Computed values

We ran PET-OMat-S (machine-learned potential) on Mg2ScN [#166] (same cell size and shape as Mg2InN) and found that its shear modulus (Hill average) is 32.25 GPa, its Young's modulus (Hill average) is 83.74 GPa, its elastic constant C11 is 158.1 GPa, its elastic constant C12 is 41.67 GPa, its elastic constant C13 is 34.22 GPa and its elastic constant C33 is 102.0 GPa. When Co3Ni2Cu2 [#160] (under 9 GPa) is calculated with MS-B86bl, the density of states within about 0.2 eV of the Fermi level is 0.729 states/eV per atom, the spin polarisation near the Fermi level is -59.71 % and the largest spin moment on one atom is 1.791 μB.